First-principles data

Crystal, Space group, Theory, B0 [GPa]
Mo2Hf2C3N, Pmmm, PET-OMat-S (machine-learned potential), 248
HfZnO3, R-3, PBEsol, 169
Au3Sc2Ca, P4/mmm, HSE06, 84
NiPd2RuGe2, P-4m2, SOGGA, 196
WRh, P4/mmm, LDA, 346
VTaMo2C2, Cm, PBEsol, 257
AuIrSc4, P4/mmm, HSE06, 87
AlGaBAs3, Imm2, PBEsol, 86
AgRhGeS4, Imma, PET-OMAD-S (machine-learned potential), 93
Cd6S4SeTe, P3m1, PBEsol, 55
Pd6Ag2B, Fm-3m, PBEsol, 176
PdCuAl2, P4/mmm, HSE06, 146